Computed values

α-cristobalite SiO2(101) with single silanols (one OH per surface Si) at 4.9 per nm², reaction O-SiPh(OMe)2* + H2O + H2O → O-SiPh(OH)(OMe)* + MeOH + H2O (co-reactant's ligand exchange; following O-H* + SiPh(OMe)3 → O-SiPh(OMe)2* + MeOH; the grafted Si is bonded to one O of the surface), slab model with a 1.63 nm² lateral cell | rev-vdW-DF2//r2SCAN+rVV10 (remark: r2SCAN+rVV10 missed its lab check on barriers; a higher saddle may lie on the way) | activation energy with respect to the adsorbed reactant: 1.22 eV | energy of the transition state above the separated reactants: -0.04 eV | reverse barrier from the adsorbed products: 0.92 eV | Ea,overall incl. desorption (largest energy increase from any state to a later one): 1.32 eV
Si(111) with one H bonded to every outermost Si atom, etch step (*Si)SiCl3 + Cl(g) → *Si• + SiCl4(g) (Cl• breaking the last Si-Si back bond; once the site has reacted with 2 HCl), periodic surface cell, 1.15 nm² in area | rev-vdW-DF2//r2SCAN+rVV10 (remark: r2SCAN+rVV10 missed its lab check on barriers; a barrierless path may exist; its electronic state is in doubt; semilocal DFT tends to lower or remove radicals' barriers; the path was followed in a higher electronic state) | reaction barrier with respect to the adsorbed reactant: 0.20 eV | reverse barrier from the adsorbed products: 2.72 eV | Ea,overall (largest rise from any state to a later one, incl. desorption): 0.33 eV
hydrogen-passivated silicon (001) 2×1 surface having SB steps with rebonded edge atoms, reaction H* + H* → H2(g) (recombinative desorption) at two neighbouring rebonded atoms at a step's foot (Si-H and Ge-H), slab model with a 4.73 nm² lateral cell | rev-vdW-DF2//r2SCAN+rVV10 (remark: r2SCAN+rVV10 missed its lab check on barriers) | ΔE‡: 1.69 eV | reverse barrier from the adsorbed products: -0.10 eV | Ea,overall incl. desorption (largest energy increase from any state to a later one): 1.87 eV
amorphous Si3N4 with 4.3 NH2 and 4.3 NH per nm², reaction EtOH → OEt* + H* (by O-H scission, opening one of the surface's Si-N bonds; EtOH = ethanol), 1.16 nm² cell | HSE06-D3(BJ)//r2SCAN+rVV10 (remark: r2SCAN+rVV10 missed its lab check on barriers; its edge-sharing tetrahedra may be unusually reactive; one patch of a glass that a learned potential made; the slab has a lower form) | energy barrier with respect to the adsorbed state: 1.37 eV | saddle-point energy relative to the isolated reactants: 0.49 eV